Calculated properties

formula & symmetry & theory & result \\
\hline
MgCoF₆ & #148 & hybrid DFT (HSE06) & theoretical band gap 3.1 eV \\
AgCuCdSiSe₄ & #82 & r2SCAN's bands fitted to HSE06's (with spin-orbit coupling) & band gap of the bands used, in HSE06 with spin-orbit coupling 1.33 eV \\